According to r2SCAN on r2SCAN+rVV10 geometries, a Mg atom (in C5H5Mg; bonded to 2 C, and to 3 N of the surface) of the adsorbed product of the step N-H* + MgCp2 → N-Mg(C5H5)* + CpH on β-Si₃N₄(0001) slab terminated by 6.0 NH₂ and 6.0 NH per square nanometer of surface (θ = 0.67 nm⁻²) (remark: the product may have lower forms) has a Bader charge of Mg (ground state) of 1.65 e, a Bader charge of Mg (with the core hole, counting its charge) of 2.05 e and an adsorbate's gain of Bader electrons with the core hole (which overstates the charge transfer) of 0.32.
According to DFT-r2SCAN, the (111) intrinsic stacking fault in Ag (space group Fm-3m) has a fault energy of 18.7 mJ/m² and a fault energy before relaxation of 19.1 mJ/m².
According to PW6B95-D3(BJ)//ωB97X-D3(BJ), the homogeneous gas-phase protolytic reaction between Al(CH₃)₂Cl and HI producing Al(CH₃)ClI and CH₄ has a reaction enthalpy at 298 K of -147.4 kJ/mol.
According to DFT-HSE06, Si on Al's site in rhombohedral LaAlO3 (space group R-3c) (in its lowest form at each charge) (remark: rough, as the host's stress is far from linear; not checked against measurements) has a lowest principal value of the elastic dipole (positive if it expands the crystal) (charge +1, Fermi level at the valence band top) of -5.8 eV, a middle principal value of the elastic dipole (positive if it expands the crystal) (charge +1, Fermi level at the valence band top) of -5.8 eV and a highest principal value of the elastic dipole (positive if it expands the crystal) (charge +1, Fermi level at the valence band top) of -5.1 eV.
According to r2SCAN ΔSCF on r2SCAN+rVV10 geometries, a Cl atom (in Cl3Zr; bonded to Zr, and to Si of the surface; one of 2 alike) of reacted ZrCl4 (split into Cl3Zr (on Co and Si) and Cl (on Co and Si)) on bare CoSi2(111), ending in a Si-Co-Si trilayer (coverage 0.91 per nm²) (remark: not checked against measurements; other products may be lower) has a core-level Cl 2p3/2 binding-energy shift (relative to Cl bonded to Zr in gaseous ZrCl4, after adding the adsorbate-free surface's work function) of -1.97 eV, an initial-state part of the Cl 2p3/2 shift (relative to Cl bonded to Zr in gaseous ZrCl4, after adding the adsorbate-free surface's work function) of 0.68 eV and a final-state (screening) part of the Cl 2p3/2 shift (relative to Cl bonded to Zr in gaseous ZrCl4, after adding the adsorbate-free surface's work function) of -2.65 eV.
At the r2SCAN+rVV10 level, MoCl5 adsorbed on a full inhibitor layer of 3-hexyne (bound by hexyne → C6H9* + ½ H2; 2.7 per nm²) on clean (111) facet of Cu (supercell area of 1.48 nm²) shows a shortest distance from the molecule's Cl to the surface's Cu of 2.57 Å, a height of the precursor's Mo above the undisturbed layer's top heavy atom of 1.0 Å and a net Bader charge of the adsorbed molecule of -0.81 e.
At the PBEsol ΔSCF on r2SCAN+rVV10 geometries level, a Cl atom (in Cl2Si; bonded to Si; one of 2 alike) of the adsorbed product of the step O-H* + O-SiCl3* → (O)2SiCl2* + HCl (earlier: SiCl4 binds at O-H and loses Cl as HCl) on OH-terminated amorphous SiO₂ (4.1 OH nm⁻²) (θ = 0.69 nm⁻²) (remark: its lab check passed, but had no case like this; one small patch, and a learned potential made the glass; the surface is metastable, as it has a lower form; the product may have lower forms) shows a core-level Cl 2p3/2 binding energy (from the vacuum level of the adsorbate-free surface, calibrated to one measured line) of 206.10 eV.
According to HSE06//r2SCAN+rVV10, the removal of one surface atom as H2O(g) on HCl-exposed hydroxylated m-ZrO₂(-111) (starting surface 4.5 bridging OH/nm², HCl uptake 6.0 per nm²) (cell area 1.33 nm²) (remark: not checked against measurements; a rebuilt layer, which a real surface needn't reach; an upper bound) has a removal energy (at the easiest site found, with any ligands taken from the surface) of 0.95 eV.
At the ωB97M-V//ωB97X-D3(BJ) level, the gas-phase dissociative electron attachment e⁻ + InH(OtBu) → In(OtBu) + H⁻ (remark: not checked against measurements) shows a thermochemical threshold energy at 0 K of 0.16 eV.
According to DFT-HSE06, a Co interstitial defect in monoclinic HfO₂ (overall spin moment 2 μB when the defect charge is +1, 1 μB when it is 0, metastable arrangement when it is +1) has a transition level above valence band (+1/0) of 4.45 eV and a transition level below conduction band (+1/0) of 1.27 eV.
At the LC-ωPBE-D3(BJ)/SMD//B3LYP-D4 with no outer waters and a literature proton hydration energy level, the loss of H⁺ and 2 H₂O from [WO₂(H₃SiO₄)(OH)(H₂O)₂] to form [WO₃(H₃SiO₄)]⁻ in water (ligand, in any protonation state: silicate) (remark: the same calculation in ωB97M-V/SMD missed its lab check; the method's mean absolute error on like measurements is 4.1 log units) shows a pKa at 25 °C of 2.2.
According to DD-r2SCAN, Ti on the Si site in 4H-SiC (most stable geometry for each charge state) (remark: not checked against measurements) has a lowest principal value of the elastic dipole (positive if it expands the crystal) (charge 0) of 4.9 eV, a middle principal value of the elastic dipole (positive if it expands the crystal) (charge 0) of 9.0 eV and a highest principal value of the elastic dipole (positive if it expands the crystal) (charge 0) of 9.0 eV.
According to DFT-PBEsol, the band of the wag of SiH2 bonded to Ge and Si (mixed with the twist of SiH2 bonded to Ge and Si; one mode per cell) at the reacting site after the step Si2H6(g) → Si2H5* + H* (at the two atoms of one dimer (bare Si and bare Ge)) on Si(001)-2×1 surface without adsorbates (simulation cell of 2.4 nm²) (remark: the product may have lower forms) has a harmonic wavenumber of 599 cm-1.
At the binary-encounter-Bethe (BEB) theory on Hartree-Fock orbitals with an ωB97M-V threshold level, gaseous Bi(SiH3) (name: (silyl)bismuth) (remark: not checked against measurements) shows a peak total electron-impact ionization cross section of 10.5 Å² and an electron energy at the peak of the ionization cross section of 49 eV.
At the r2SCAN+rVV10 level, the reaction Si-C + NH3 → Si-NH2 + H-C of one molecule with one Si-C bond in hydrogenated amorphous silicon carbonitride (SiCN:H) with 21% H (modelled as Si46N32C26H28) (at one 1.91 Å bond picked as typical, with the attacked Si bonded to 2 N and 2 C, and the leaving C to 4 Si at angles of 98°, 118° and 137° to the bond, in the product) (remark: the glass is a bond-switching model; other bonds change too) shows a distance from the attacked Si to the leaving C of 2.98 Å, a distance from the attacked Si to the molecule's N of 1.84 Å, a distance from the molecule's N to the transferred H of 2.32 Å and a distance from the leaving C to the transferred H of 1.09 Å.
According to ωB97X-D3(BJ), gaseous V(SiH3)Cl3⁺ (triplet, rearranged, cation of: trichloro(silyl)vanadium) has a V-Si distance of 3.392 Å and a shortest V-Cl distance of 2.096 Å.
According to DFT-r2SCAN, the antipolar Pbca phase of ZrO₂ with Sr substituted on 3.12% of the cation sites and 1.56% of the O sites vacant for charge compensation (in-plane lattice fixed to the polar phase's (001) plane at 0% biaxial strain, most stable orientation of this phase, one Zr₃₁SrO₆₃ special quasirandom structure) (remark: not checked against measurements) has an energy relative to the polar Pca21 film of -8.8 meV per formula unit.
At the DFT-r2SCAN level, Bi-doped 3C-SiC (F-43m, 4.5×10²⁰ cm⁻³, 0.926% of Si sites substituted) (periodically repeated neutral dopants, lattice constants fixed at the undoped r2SCAN values) (remark: not checked against measurements) shows a change from spin-orbit coupling in the Fermi level's depth in the band (undoped host with as many electrons in rigid bands) of -0.001 eV.
According to HSE06 on r2SCAN geometries, interstitial Ir in organosilicate glass (SiCOH) with a CH3/Si ratio of 2/3 (defect charge -1, EF at mid-gap, mean over cells (lowest-energy site in each)) (remark: not checked against measurements; the glass is a bond-switching model) has a solution energy (against a free Ir atom) of -1.61 eV.
According to scalar-relativistic r2SCAN, an isolated pair of neutral Mg and Ar atoms (lowest electronic state found, positive if the Ar end is positive) has a dipole moment (0.125 Å apart) of 3.36 D, a dipole moment (0.15 Å apart) of 3.41 D, a dipole moment (0.2 Å apart) of 3.67 D, a dipole moment (0.25 Å apart) of 4.13 D, a dipole moment (0.3 Å apart) of -0.26 D and a dipole moment (0.35 Å apart) of -0.38 D.
At the RPBE level, aluminum cluster (n = 4) on a bare WC(0001) substrate with an tungsten-terminated surface (not reacted with the substrate) (remark: the same calculation in r2SCAN+rVV10 missed its lab check; a larger cell may hold a lower, longer shape) shows an energy of the heaped or upright form less the flat-lying form of 1.33 eV.
At the transition-state theory on ωB97M(2)//PBE0-D3(BJ) level, the gas-phase reaction Bi(OMe)3 + NH3 → Bi(NH2)(OMe)2 + MeOH (remark: not checked against measurements; the barrier from the reactants' complex may be much higher) shows a log10 of the rate per molecule in s⁻¹ under 100 Pa of the co-reactant (200 °C) of -2.0, a log10 of the rate per molecule in s⁻¹ under 100 Pa of the co-reactant (300 °C) of -1.2 and a log10 of the rate per molecule in s⁻¹ under 100 Pa of the co-reactant (400 °C) of -0.7.
At the DFT (LDA) level, polar orthorhombic (Pca21) Hf0.5Zr0.5O2 with Gd on 6.25% of the cation sites and compensating vacancies on 1.56% of the O sites ((001) film at +3% biaxial strain, one quasi-random Hf15Zr15Gd2O63 cell) (remark: not checked against measurements) shows a mean static permittivity (at fixed strain) of 26.4, a static permittivity normal to the film (at fixed strain) of 27.0, a mean optical permittivity of 5.26, a static permittivity along the long axis a (at fixed strain) of 22.1, a static permittivity along b (at fixed strain) of 30.2 and a static permittivity along the polar axis c (at fixed strain) of 27.0.
At the transition-state theory on CCSD(T)//PBE0-D3(BJ) level, the gas-phase reaction AsH2(NEt2) → AsH + HNEt2 (remark: not checked against measurements; the products need a change of spin) shows a log10 of the high-pressure rate constant in s⁻¹ (200 °C) of -5.5, a log10 of the high-pressure rate constant in s⁻¹ (300 °C) of -2.2 and a log10 of the high-pressure rate constant in s⁻¹ (400 °C) of 0.1.